Calculated properties

| Crystal | Symmetry | System | Functional | Result |
|---|---|---|---|---|
| cubic LiAg2Ge | Fm-3m | - | r2SCAN meta-GGA | reflectance at a wavelength of 450 nm 42 %; reflectance at a wavelength of 550 nm 31 %; reflectance at a wavelength of 633 nm 52 %; reflectance at a wavelength of 650 nm 65 % |
| hexagonal Ca4CuP3 | P6_3/mmc | - | HSE06 hybrid DFT | theoretical band gap 1.27 eV |
| orthorhombic RbMnAlTe3 | Cmcm | - | r2SCAN+rVV10 | effective mass of holes in the a direction 0.22 m_0; mh* along b 5.5 m_0 |
| cubic TiFePtAl | F-43m | - | r2SCAN meta-GGA | Ti 3d orbital occupancy per atom 2.9; centre of gravity of the occupied Ti 3d states with respect to the Fermi energy -2.51 eV; Fe 3d orbital occupancy per atom 7.0; centre of gravity of the occupied Fe 3d states with respect to the Fermi energy -1.65 eV; Pt 5d orbital occupancy per atom 8.9; centre of gravity of the occupied Pt 5d states with respect to the Fermi energy -4.68 eV |
| cubic Ta2VIr | Fm-3m | - | r2SCAN meta-GGA | elastic modulus c11 452 GPa; elastic modulus c12 159 GPa; elastic modulus c44 76.6 GPa |
| monoclinic AgBi(CO3)2 | C2/c | - | r2SCAN shifted to the HSE06 gap | refractive index along the b axis at 589 nm 1.81; RI at 589 nm (10° from the c axis) 1.91; 589 nm refractive index along an indicatrix axis inclined at 22° to a 1.99 |
| tetragonal K4ThMo4O16 | I4_1/a | - | r2SCAN meta-GGA | K 3p orbital occupancy per atom 6.0; VBM-referenced center of mass of the occupied K 3p partial DOS -10.51 eV; Th 6d orbital occupancy per atom 1.3; VBM-referenced center of mass of the occupied Th 6d partial DOS -2.87 eV; Th 5f orbital occupancy per atom 0.6; VBM-referenced center of mass of the occupied Th 5f partial DOS -1.70 eV |
| cubic YScZnGa | F-43m | - | r2SCAN meta-GGA | Fermi-level DOS projected onto Y 4d orbitals (per eV per Y atom) 0.92; Fermi-level DOS projected onto Sc 3d orbitals (per eV per Sc atom) 1.18; Fermi-level DOS projected onto Zn 3d orbitals (per eV per Zn atom) 0.015; Fermi-level DOS projected onto Ga 4s orbitals (per eV per Ga atom) 0.028; Fermi-level DOS projected onto Ga 4p orbitals (per eV per Ga atom) 0.082 |
| BaInGe2Se6 | C2/c | - | HSE06 hybrid DFT | theoretical band gap including spin-orbit coupling 0.00 eV |
| monoclinic TiPt3Al | C2/c | - | r2SCAN meta-GGA | bulk resistivity times mean free path along the axis where the product is largest 39.5 ×10⁻¹⁶ Ω m² |
| tetragonal IrPdZnSn | I-4m2 | 119Sn Mössbauer spectrum | r2SCAN meta-GGA | isomer shift (IS) at the Sn site relative to CaSnO3 or SnO2 1.23 mm/s; quadrupole splitting ΔEQ of Sn 0.50 mm/s; EFG tensor eigenvalue Vzz for Sn -6.03 ×10²¹ V/m²; quadrupole asymmetry parameter for tin 0.00 |
| monoclinic TiVZn | P2_1/m | - | r2SCAN meta-GGA | unscreened plasma frequency 1.46 eV; rms band velocity at the Fermi level 1.71 ×10⁵ m/s; ρ0 × λ 42.8 ×10⁻¹⁶ Ω m²; plasma frequency along the direction where it is lowest 1.16 eV; maximum plasma frequency 1.77 eV; electrical resistivity times electron mean free path (ρ·λ) for transport along the best axis 32.5 ×10⁻¹⁶ Ω m² |
| monoclinic Mn5CrO12 | C2/m | - | r2SCAN+U+rVV10 | elastic modulus c44 12.4 GPa; elastic modulus c55 12.4 GPa; elastic modulus c66 124 GPa; elastic modulus c15 3.6 GPa; elastic modulus c25 -3.5 GPa; elastic modulus c35 -0.1 GPa |
| orthorhombic Pt3Sn2 | Cmcm | - | r2SCAN meta-GGA | ΔEf -0.50 eV atom⁻¹ |
| trigonal Na2BaNiH8 | P-3m1 | - | HSE06 hybrid DFT | theoretical Eg^dir 2.73 eV; theoretical band gap including spin-orbit coupling 1.70 eV |
| Y2NiAl7 | I41md | - | r2SCAN meta-GGA | elastic modulus c11 150 GPa; elastic modulus c12 42.3 GPa; elastic modulus c13 69.7 GPa; elastic modulus c33 139 GPa; elastic modulus c44 57.9 GPa; elastic modulus c66 50.3 GPa |
| Zn3OF4 | Cc | - | r2SCAN meta-GGA | ΔEf -2.26 eV atom⁻¹ |
| monoclinic Sr2NbMoO6 | P2_1/c | - | HSE06 hybrid DFT | largest sphere-integrated Mo moment magnitude 1.59 Bohr magnetons |
| monoclinic TiPd8In2 | C2/m | - | r2SCAN meta-GGA | mean Bader charge on titanium atoms 1.60 e; mean Bader charge on palladium atoms -0.38 e; mean Bader charge on indium atoms 0.73 e |
| orthorhombic Y2Ni7Sn3 | Cmce | - | r2SCAN meta-GGA | DOS at EF with SOC 0.78 per eV per atom |
| tetragonal La2AlSb4 | P-4m2 | - | r2SCAN+rVV10 | Re εr at 633 nm wavelength 10; ε2 at 633 nm 10 |
| orthorhombic Cs2RbAsO4 | Imm2 | - | r2SCAN meta-GGA | first-neighbor distance r(As–O) 1.70 Å; first-neighbor distance r(Rb–O) 2.63 Å; first-neighbor distance r(Cs–O) 2.91 Å |
| Rb2KInBr6 | P21/c | - | r2SCAN+rVV10 | energy above the convex hull 11 meV atom⁻¹; atomization energy per atom 3.03 eV atom⁻¹; mass density 3.79 g/cm³ |
| monoclinic CuAuSe3S | P2_1/m | - | HSE06 hybrid DFT | theoretical band gap 0.53 eV |